strontium copper indium oxide (Sr2Cu3InO7) (Pmmm) | r²SCAN | atomic volume 12.2 Å³/atom
HfWO4 (P4/mmm) | MACE-MPA-0 (machine-learned potential) | atomic volume 10.8 Å³/atom